Computed values

When Bi2IrZr6 (P-62m, hexagonal) is calculated with PET-OMat-S (machine-learned potential), the volume is 22.9 A^3/atom.
When Pd2Pt2MoCr (Pmm2, orthorhombic) is calculated with MACE-MPA-0 (machine-learned potential), the volume is 15.1 A^3/atom.
We ran r2SCAN+rVV10 on Fe3V2Ta (P4/mmm, tetragonal) and found that its volume is 12.2 A^3/atom.
We ran EAM (force field) on W6Mo2Ta (Imm2, orthorhombic) and found that its volume is 16.0 A^3/atom.
When ordered KNaZn1.5Cd0.5BiSb (Cm, monoclinic) is calculated with DFT-r2SCAN, the volume is 29.4 A^3/atom.
When ordered Cu2SiTe1.5Se1.5 (P1, triclinic) is calculated with DFT-r2SCAN, the volume is 23.3 A^3/atom.
When Heusler SnPd2Zr is calculated with DFT-PBEsol, the volume is 17.5 A^3/atom.
When VCo (P63/mmc, hexagonal) is calculated with MEAM (force field), the volume is 12.2 A^3/atom.
When ZnCdMgS3 (Imm2, orthorhombic) is calculated with DFT-PBEsol, the volume is 22.0 A^3/atom.
When ordered CsHgBrI1.5Cl0.5 (Pm, monoclinic) is calculated with DFT-r2SCAN, the volume is 45.4 A^3/atom.
When LiYS2 (I41/amd) is calculated with DFT-PBEsol, the volume is 19.8 A^3/atom.
We ran vdW-DF3-opt1 on Ni2Se3 (R-3c, rhombohedral) and found that its volume is 17.0 A^3/atom.
When RuZr6TeSe (P-6, hexagonal) is calculated with HSE12s, the volume is 20.5 A^3/atom.
We ran DFT-PBEsol on TiCo2P2 (I4/mmm) (remark: doubtful: it relaxed to a cell whose proportions differ from the given one's by over 8%) and found that its volume is 11.7 A^3/atom.
When Zr4Rh4SbAs3 (P-43m) is calculated with GAM, the volume is 19.6 A^3/atom.
When Lu2CAt2 (P-3m1, trigonal) is calculated with HSE06+D3, the volume is 27.2 A^3/atom.
When Er2RuAu3Sn2 (P-4m2) is calculated with DFT-r2SCAN, the volume is 20.7 A^3/atom.
When PtVS4 (C2/m, monoclinic) is calculated with rVV10, the volume is 18.8 A^3/atom.
We ran mBEEF on CsCrSe2 (R3m) and found that its volume is 26.9 A^3/atom.
We ran DFT-PBEsol on Al2Pd6Pt3Ni5 (C2, monoclinic) and found that its volume is 13.2 A^3/atom.
We ran DFT-HSE06 on Al2GaRhSc3Ge2 (Amm2, orthorhombic) and found that its volume is 17.3 A^3/atom.
We ran DFT-PBEsol on Al10Ga2AsP7Sb4 (Cm, monoclinic) and found that its volume is 23.3 A^3/atom.
When NiCoB (Fdd2, orthorhombic) is calculated with DFT-PBEsol, the volume is 9.1 A^3/atom.
We ran BLYP on HfZnCuLiS4 (P222, orthorhombic) and found that its volume is 22.0 A^3/atom.
When TiInAg3Se4 (P-43m, cubic) is calculated with DFT-PBEsol, the volume is 27.0 A^3/atom.
We ran DFT-r2SCAN on ordered Hf0.25Zr0.5Ti0.25N (P3m1, trigonal) and found that its volume is 11.3 A^3/atom.
When CdZn5S2SeTe3 (Cm, monoclinic) is calculated with OFR2, the volume is 24.8 A^3/atom.
When Po4S5O3 (P-43m) is calculated with DFT-PBEsol, the volume is 20.1 A^3/atom.
When HfTiPdCu (P4mm) is calculated with PET-OMat-S (machine-learned potential), the volume is 16.3 A^3/atom.
We ran DFT-PBEsol on Al2CuAsSe2 (F222, orthorhombic) (remark: doubtful: it relaxed to a cell whose proportions differ from the given one's by over 8%) and found that its volume is 21.9 A^3/atom.
We ran MACE-MPA-0 (machine-learned potential) on ZrCo3Ni3Si6 (Cmm2) and found that its volume is 12.1 A^3/atom.
We ran DFT-r2SCAN on Ag4Au5 (I4/mmm, tetragonal) and found that its volume is 17.4 A^3/atom.